DFT results

ScTi2Zn6 [#191] was studied in LDA (remark: doubtful: it includes the strain energy of another functional's geometry), where its E_form equals -0.2 eV/atom.
IrAgCu2 [#123] was studied in HISS, where its atomic volume equals 14 A^3/atom.
Th2N2Se [#164] ([1-100] axis strained uniaxially by -2%) was studied in GGA-PBEsol, where its atomic volume equals 20 A^3/atom.
Within r²SCAN, SrLaFe2O6 [#225] is found to have an atomic volume of 11 A^3/atom.
LiSc2AuO2Te2 [#115] was studied in r²SCAN, where its atomic volume equals 18 A^3/atom.
Within r²SCAN, Ti6In2O [#123] is found to have an atomic volume of 16 A^3/atom.
Within HSE, Sr2ZnO3 [#62] (under biaxial strain of +2% in the (100) plane, other dimensions fixed) is found to have a calculated electronic band gap of 4.1 eV.
Within HSE, TiNbGaAl [Pmmm] (+2% biaxial strain in the (100) plane) (remark: without LO-TO splitting) is found to have a maximum zone-center phonon frequency (no LO-TO splitting) of 324 cm⁻¹.
Within r2SCAN+D3(BJ), W4S7Se [Cm] is found to have a calculated electronic band gap of 1.1 eV.
Within PBEsol+SOC, MoFeCoPb [#216] (constrained to the CrFeCoPb lattice) is found to have a total magnetic moment per atom of 0.7 μB per atom.
zirconium(IV) oxide [#137] was studied in GGA-PBEsol, where its static dielectric constant equals 52. When it is measured, the static permittivity is 26 (tetragonal, ceramic, 298 K, at 100 kHz).
Within EAM (force field), MoNi2 [#191] is found to have an atomic volume of 13 A^3/atom.
Within PBEsol+DMFT, Pt3Ni2Au [#123] (P = 5 GPa) is found to have a maximum long-time d-shell magnetic moment in the paramagnetic phase of 0.341 μ_B, a maximum equal-time d-shell moment of 1.058 μ_B and a QP mass enhancement of 1.509.
CrB-type scandium monosilicide ([010] axis strained uniaxially by -3%) was studied in AM05, where its DOS near E_F (about ±0.2 eV) equals 0.527 states/eV per atom and its mean magnitude of the group velocity on the Fermi surface equals 4.269 10⁵ m/s.
Within HSE, Ag2ZnPbSe4 [#82] is found to have an E_form of -0.4 eV/atom.
Within r²SCAN, Y2AlN3 [Immm] is found to have a longest center-to-vertex distance in the N coordination polyhedron of 2.446 Å.
Within GGA-PBEsol, MgVI4 [#166] is found to have a largest local spin magnetic moment μ_spin of 3.268 μ_B.
LaYSbC2 [I4mm] (on the lattice of LaYSbO2) was studied in r²SCAN, where its DOS near E_F (about ±0.2 eV) equals 0.895 states/eV per atom, its Drude ħω_p (rms average over x, y and z) equals 3.989 eV, its Drude plasma frequency for light polarized in the basal plane equals 4.299 eV, its Drude ħω_p (c-axis component) equals 3.280 eV, its direction-averaged ρλ equals 11.45 10⁻¹⁶ Ω m² and its resistivity–mean free path product in the basal plane equals 10.15 10⁻¹⁶ Ω m².
α-plumbous oxide [#129] ([001] axis strained uniaxially by -1.5%) was studied in rev-vdW-DF2 (remark: doubtful: the pseudopotential, basis or grid may have caused an error), where its strain energy equals 0.459 meV atom⁻¹ and its σ (uniaxial, tension positive) equals -0.248 GPa.
Zn7P [Fm-3m] was studied in HSE12, where its DOS near E_F (about ±0.2 eV) equals 0.257 states/eV per atom.
Ti2NbSi2 [#127] ([110] axis strained uniaxially by -3%) was studied in r2SCAN+SOC, where its DOS near E_F (about ±0.2 eV) equals 0.447 states/eV per atom, its strain energy equals 12.63 meV atom⁻¹ and its σ (uniaxial, tension positive) equals -8.879 GPa.
Within MS2, Ti2WAl [#123] (remark: doubtful: it includes the strain energy of another functional's geometry) is found to have an E_form of -0.3 eV/atom.
SrCu2P [I-4m2] was studied in PET-OMat-S (machine-learned potential), where its E_form equals -0.4 eV/atom.
Within r2SCAN+D4, MgCd3SeTe3 [#160] (+2.4% [11-20]/[0001] shear strain) is found to have a strain energy of 0.724 meV atom⁻¹ and a shear stress τ of 0.296 GPa.